Simulation summary

| Formula | Space group | Functional | Volume [Å³/atom] |
|---|---|---|---|
| Co4Pt5In | P4/mmm, No. 123 | PET-OMat-S (machine-learned potential) | 14 |
| Mo4ZrSTe9 | Cm, No. 8 | r2SCAN+rVV10 | 26 |